Simulation summary

Q: What does DFT (r2SCAN) give for B₈Sc₃Zr (space group P6/mmm, hexagonal)?
A: The bare Drude plasma energy is 4.62 eV, the minimum unscreened ħω_p over polarizations is 3.87 eV, the energy of the lowest plasmon mode is 1.50 eV, the transparency window width above the plasmon energy is 0.00 eV, the total solar absorptance of an opaque surface is 50 % and the T_lum (film thickness 10 nm) is 36 %.

Q: What does DFT (r2SCAN) give for Zr3RuAl3Si2 (space group P-62m)?
A: The bare Drude plasma energy is 2.82 eV, the minimum unscreened ħω_p over polarizations is 2.73 eV, the energy of the lowest plasmon mode is 17.87 eV, the total solar absorptance of an opaque surface is 47 %, the T_lum (film thickness 10 nm) is 22 % and the energy width ΔE of the hyperbolic window is 0.00 eV.

Q: What does r²SCAN+rVV10 give for At₆Cs₂Pd (space group Fm3̄m, cubic)?
A: The bare Drude plasma energy is 1.49 eV, the energy of the lowest plasmon mode is 1.98 eV, the transparency window width above the plasmon energy is 0.00 eV, the plasmonic figure of merit −ε′/ε″ at 633 nm is 0.10, the total solar absorptance of an opaque surface is 68 % and the T_lum (film thickness 10 nm) is 86 %.

Task: estimate the DFT (r2SCAN) result for Y3Ni4Ge4 (space group Immm).
Answer: bare Drude plasma energy 2.70 eV, minimum unscreened ħω_p over polarizations 2.40 eV, energy of the lowest plasmon mode 16.19 eV, total solar absorptance of an opaque surface 51 %, T_lum (film thickness 10 nm) 29 % and energy width ΔE of the hyperbolic window 0.00 eV

Task: estimate the DFT (r2SCAN) result for Ag₄Au₅Cu (space group P4/mmm, tetragonal).
Answer: bare Drude plasma energy 8.42 eV, minimum unscreened ħω_p over polarizations 7.61 eV, plasmonic figure of merit −ε′/ε″ at 633 nm 4.2, total solar absorptance of an opaque surface 18 %, T_lum (film thickness 10 nm) 57 % and energy width ΔE of the hyperbolic window 0.00 eV

Task: estimate the DFT (r2SCAN) result for InScSn₂ (space group P4/mmm, tetragonal).
Answer: bare Drude plasma energy 6.87 eV, minimum unscreened ħω_p over polarizations 6.70 eV, energy of the lowest plasmon mode 13.36 eV, plasmonic figure of merit −ε′/ε″ at 633 nm 0.59, total solar absorptance of an opaque surface 27 % and T_lum (film thickness 10 nm) 17 %

Q: What does DFT (r2SCAN) give for InPt₄Sc₂Si (space group Amm2, orthorhombic)?
A: The bare Drude plasma energy is 3.25 eV, the minimum unscreened ħω_p over polarizations is 2.21 eV, the energy of the lowest plasmon mode is 12.74 eV, the total solar absorptance of an opaque surface is 48 %, the T_lum (film thickness 10 nm) is 26 % and the energy width ΔE of the hyperbolic window is 0.25 eV.

Q: What does DFT (r2SCAN) give for La5YCu6 (space group Immm)?
A: The bare Drude plasma energy is 4.28 eV, the minimum unscreened ħω_p over polarizations is 4.15 eV, the energy of the lowest plasmon mode is 11.55 eV, the plasmonic figure of merit −ε′/ε″ at 633 nm is 0.16, the total solar absorptance of an opaque surface is 41 % and the T_lum (film thickness 10 nm) is 31 %.

Q: What does DFT (r2SCAN) give for LaMg₃Pd₂ (space group P6/mmm, hexagonal)?
A: The bare Drude plasma energy is 4.33 eV, the minimum unscreened ħω_p over polarizations is 3.46 eV, the energy of the lowest plasmon mode is 7.93 eV, the plasmonic figure of merit −ε′/ε″ at 633 nm is 0.98, the total solar absorptance of an opaque surface is 34 % and the T_lum (film thickness 10 nm) is 45 %.

Q: What does DFT (r2SCAN) give for FeMg₂Sc₂ (space group I4/mmm, tetragonal)?
A: The bare Drude plasma energy is 3.94 eV, the minimum unscreened ħω_p over polarizations is 1.21 eV, the energy of the lowest plasmon mode is 12.39 eV, the plasmonic figure of merit −ε′/ε″ at 633 nm is 0.41, the total solar absorptance of an opaque surface is 37 % and the T_lum (film thickness 10 nm) is 25 %.

Q: What does DFT (r2SCAN) give for bct B₄ErRh₄?
A: The bare Drude plasma energy is 2.40 eV, the minimum unscreened ħω_p over polarizations is 2.26 eV, the energy of the lowest plasmon mode is 21.38 eV, the total solar absorptance of an opaque surface is 44 %, the T_lum (film thickness 10 nm) is 21 % and the energy width ΔE of the hyperbolic window is 0.00 eV.

Q: What does DFT (r2SCAN) give for Ir₇Y₂ (space group R3̄m, rhombohedral)?
A: The bare Drude plasma energy is 3.05 eV, the minimum unscreened ħω_p over polarizations is 2.53 eV, the energy of the lowest plasmon mode is 15.12 eV, the plasmonic figure of merit −ε′/ε″ at 633 nm is 0.31, the total solar absorptance of an opaque surface is 33 % and the T_lum (film thickness 10 nm) is 16 %.

Q: What does DFT (r2SCAN) give for BaIrMg₃ (space group Pm3̄m, cubic)?
A: The bare Drude plasma energy is 4.26 eV, the energy of the lowest plasmon mode is 9.61 eV, the total solar absorptance of an opaque surface is 54 %, the T_lum (film thickness 10 nm) is 32 % and the mean imaginary part of the interband dielectric function from 800 to 2500 nm is 4.0.

Task: estimate the DFT (r2SCAN) result for CuNi₃P₄Y₂ (space group P4̄m2, tetragonal).
Answer: bare Drude plasma energy 3.60 eV, minimum unscreened ħω_p over polarizations 2.98 eV, energy of the lowest plasmon mode 18.47 eV, total solar absorptance of an opaque surface 46 %, T_lum (film thickness 10 nm) 25 % and energy width ΔE of the hyperbolic window 0.00 eV

Task: estimate the DFT (r2SCAN) result for Hf₃Nb₃Sn₂ (space group R32, rhombohedral).
Answer: bare Drude plasma energy 3.43 eV, minimum unscreened ħω_p over polarizations 3.32 eV, energy of the lowest plasmon mode 17.96 eV, total solar absorptance of an opaque surface 41 %, T_lum (film thickness 10 nm) 22 % and energy width ΔE of the hyperbolic window 0.00 eV

Task: estimate the DFT (r2SCAN) result for GaMgNi₂ (space group Fm3̄m, cubic).
Answer: bare Drude plasma energy 6.69 eV, energy of the lowest plasmon mode 15.26 eV, plasmonic figure of merit −ε′/ε″ at 633 nm 0.36, total solar absorptance of an opaque surface 39 %, T_lum (film thickness 10 nm) 42 % and mean imaginary part of the interband dielectric function from 800 to 2500 nm 8.8